an O vacancy decorated with 2 H atoms in the interfacial region of orthorhombic Hf$_{0.5}$Zr$_{0.5}$O$_{2}$(100) on amorphous Al$_{2}$O$_{3}$ (0.0 angstroms inside the Al$_{2}$O$_{3}$ (amorphous) from interface 1) was studied in r²SCAN (remark: one site in one model; a metastable level in HSE06; the passivant doesn't stay bonded at the defect; a nearby site is lower; a lower state of another sort isn't counted; its depth differs with its charge; the same calculation in HSE06 missed its lab check), where its position of the +4/+3 level above the valence-band top of orthorhombic Hf$_{0.5}$Zr$_{0.5}$O$_{2}$ equals 3.35 eV.